Compound; Space group; Method; Volume per atom [A^3/atom]
Nb2AlC; R3m, No. 160; GGA-PBEsol; 14.3